Calculated properties

According to PBEsol, CdInAsS [R3m] (on the lattice of CdInPS) (remark: without LO-TO splitting) has a top zone-centre optical mode of 296 cm⁻¹. At the MS0 level, PtPd$_3$ [Cmmm] shows an average volume per atom of 14.5 Å^3/atom. At the r2SCAN level, ordered In$_{1.5}$Al$_{0.5}$O$_3$ [R3] shows a ρ of 6.734 g/cm^3, a mean nearest-neighbour (NN) spacing of 1.994 angstrom, a lattice parameter a of 5.327 angstrom, a length of lattice vector c of 14.07 angstrom and a ⟨d⟩ from the O site to its 4 NNs of 2.130 angstrom. According to r²SCAN+D3(BJ), Rb$_4$Ta$_3$NbO$_{12}$ [Im$\bar{3}$m] has an average volume per atom of 13.0 Å^3/atom. At the r2SCAN level, Al$_2$Cu$_3$Ge [R$\bar{3}$m] shows an average volume per atom of 13.7 Å^3/atom. At the CAM-B3LYP level, VRhGe [F$\bar{4}$3m] (remark: doubtful: the k-points may have missed a band edge, or a crossing of bands) shows a calculated VBM–CBM gap of 4.11 eV. According to PET-OMAD-S (machine-learned potential), CdHg$_4$S$_2$Se$_3$ [R3m] has a min. optical phonon freq. at Γ (imag. as negative) of 16.33 cm⁻¹. At the optB88-vdW level, cubic ceria (+1.5% shear strain between [001] and [110]) shows an E$_{strain}$ of 0.177 meV/atom and a shear stress component of 0.291 GPa. According to GLLB-SC, RbIrS2 [R3m] has a calculated direct band gap of 2.434 eV. According to HSE06, AgHg$_2$AlTe$_4$ [I$\bar{4}$2m] (remark: without LO-TO splitting) has a top zone-centre optical mode of 300 cm⁻¹. At the r2SCAN level, ZrAgAl [P$\bar{6}$m2] shows a lattice parameter a of 4.502 angstrom, a length of lattice vector c of 3.186 angstrom, a ρ of 6.713 g/cm^3, a mean nearest-neighbour (NN) spacing of 2.749 angstrom, a shortest bond length from Ag to its first coordination sphere of 2.599 angstrom and a maximum distance from Ag to its first-shell neighbors of 2.599 angstrom. At the GFN1-xTB (tight binding) level, B$_4$AsP$_3$ [Cm] shows a Vickers hardness predicted by an empirical model of 20.43 GPa, a polycrystalline P-wave velocity of 9.751 km s⁻¹, a polycrystalline transverse sound velocity of 6.153 km s⁻¹ and a Θ$_D$ (elastic) of 874.2 K. According to r2SCAN, GeSiCSn [P3m1] has a density of states N(E) averaged over approximately E$_F$ ± 0.2 eV of 0.039 states/eV per atom. According to PBEsol, FeRh$_4$Ge$_3$ [P4/mmm] (remark: without LO-TO splitting) has a top zone-centre optical mode of 217 cm⁻¹. According to r²SCAN+rVV10, Ti$_2$MoS$_5$Se [P3m1] (remark: without LO-TO splitting) has a top zone-centre optical mode of 409 cm⁻¹. According to r2SCAN, Na2YKI5Br [P1] (remark: without LO-TO splitting) has a top zone-centre optical mode of 179 cm⁻¹. At the HSE06 level, Ca$_2$OSe [I$\bar{4}$2d] shows a calculated VBM–CBM gap of 3.59 eV. According to HSE06, CuAl [P4/mmm] (remark: doubtful: this method may have relaxed the cell to another structure than the given one; without LO-TO splitting) has a top zone-centre optical mode of 241 cm⁻¹. At the PBEsol level, CdAlSbSe [R3m] shows a calculated VBM–CBM gap of 0.40 eV. At the PBEsol level, In2BP3 [I-4m2] shows a compression modulus of 86 GPa. According to r2SCAN, half-Heusler NbRuSb [F$\bar{4}$3m] (-2.4% biaxial strain in the (001) plane) has a ρ of 9.187 g/cm^3, a mean nearest-neighbour (NN) spacing of 2.648 angstrom, a shortest bond length from Ru to its first coordination sphere of 2.648 angstrom, a maximum distance from Ru to its first-shell neighbors of 2.648 angstrom and an ε$_{zz}$ (z normal to the (001) plane) of 2.413 %. According to rMS-RPBEl, Ti$_2$Mo$_2$Pt [I4/mmm] has a density of states N(E) averaged over approximately E$_F$ ± 0.2 eV of 0.542 states/eV per atom. According to PET-OMAD-S (machine-learned potential), Cs$_2$NaIrCl$_6$ [P$\bar{3}$m1] has a min. optical phonon freq. at Γ (imag. as negative) of 45.85 cm⁻¹. At the rigid-ion Morse (force field) level, BaSrZr$_2$O$_6$ [R3] shows a polycrystalline transverse sound velocity of 2.932 km s⁻¹ and a Θ$_D$ (elastic) of 387.0 K.